DFT (r2SCAN) gives In substituting for Zn in stannite Cu2ZnGeSe4 (I-42m) (1 in 4) a lattice constant a of 5.648 Å, a lattice constant c of 11.20 Å, a mean distance from the doped site to its 4 nearest neighbours of 2.621 Å and a change in volume per atom of 2.620 %.